(101)-oriented α-cristobalite SiO₂ with a single-silanol surface concentration of 4.9 × 10¹⁴ cm⁻², Al atom (in C2H6AlO; bonded to O and C, and to 2 O of the surface) of the adsorbed product of the step O-AlMe2* + N2O → O-AlMe(OMe)* + N2 (earlier: AlMe3 monomer binds at O-H and loses Me as CH4), surface concentration Γ = 0.61 nm⁻² | r2SCAN+rVV10 (remark: the product may have lower forms) | d(Al–O) 1.74 Å | d(Al–C) 1.94 Å | shortest adsorbate–surface Al–O distance 1.73 Å | d_max(Al–O_surf) 1.98 Å | z coordinate relative to the highest non-hydrogen atom of the slab without adsorbate 0.9 Å